First-principles data

compound  space group  case  functional  remark  result
zinc-blende GaAs  F-43m  O on As's site next to Si on Ga's site, charge +1, spin 1/2, about C1 symmetry, nucleus: As with 4 Ga at 2.44 to 2.46 Å, 2.46 Å from the atom with the most spin  HSE06 hybrid DFT  this charge is never the stable one  quadrupole coupling eQVzz/h of ⁷⁵As -16.6 MHz; field-gradient asymmetry η 0.74; net spin on the atom (in its Voronoi cell) 0.056 electrons; net s spin on the atom (in its PAW sphere) 0.004 electrons; net p spin on the atom (in its PAW sphere) 0.021 electrons; net d spin on the atom (in its PAW sphere) 0.002 electrons
tetragonal GeO2  -  As_Ge-Si_Ge complex, charge 0, spin 1/2, about C2v symmetry, nucleus: As with 6 O at 1.94 to 1.95 Å, part of the defect and with the most spin  PBEsol on HSE06 geometries  this charge is never the stable one  quadrupole coupling eQVzz/h of ⁷⁵As -22.0 MHz; net spin on the atom (in its Voronoi cell) 0.237 electrons